Calculated properties

Sn7S2SeTe4 (R3m) / DFT (r2SCAN) / heat of formation -0.3 eV/atom
ScRhNiCd (F-43m) / r²SCAN+rVV10 / heat of formation -0.5 eV/atom
ordered Cd0.2Zn0.8Se0.6Te0.4 (R3m) / r²SCAN+rVV10 / heat of formation -0.6 eV/atom
ordered Rb0.5K0.5Br (Fm-3m) / DFT (r2SCAN) / heat of formation -2.0 eV/atom
intermetallic MgTiCuPt (F-43m) / MACE-MPA-0 (machine-learned potential) / heat of formation -0.5 eV/atom
lead silicide (PbSi5) (C2/m) / MACE-MPA-0 (machine-learned potential) / heat of formation 0.2 eV/atom
lutetium scandium oxide (LuScO2) (R-3m) / DFT-PBEsol / heat of formation -3.0 eV/atom
zirconium antimonide (ZrSb2) (I4/mcm) / MACE-MPA-0 (machine-learned potential) / heat of formation -0.5 eV/atom
Al2InSeS2 (C2/m) / rVV10 / heat of formation -0.8 eV/atom
GaB3N3As (P3m1) / hybrid DFT (HSE06) / heat of formation -0.1 eV/atom
barium tin nitride (BaSnN2) (P4/nmm) / DFT-PBEsol / heat of formation -0.3 eV/atom
HfW2TiSi4 (Pm) / hybrid DFT (HSE06) (remark: doubtful: it includes the strain energy of another functional's geometry) / heat of formation -0.4 eV/atom
gold tin antimonide (AuSnSb) (P3m1) / MS-PBEl / heat of formation -0.2 eV/atom
ordered Hf1.5Zr0.25Ti0.25Rh (I4mm) / hybrid DFT (HSE06) / heat of formation -0.7 eV/atom
ZrRuAu2 (P4/mmm) / hybrid DFT (HSE06) (remark: doubtful: it includes the strain energy of another functional's geometry) / heat of formation -0.4 eV/atom
silver calcium aluminum telluride (AgCaAlTe3) (P1) / SevenNet-l3i5 (machine-learned potential) (remark: doubtful) / heat of formation -0.7 eV/atom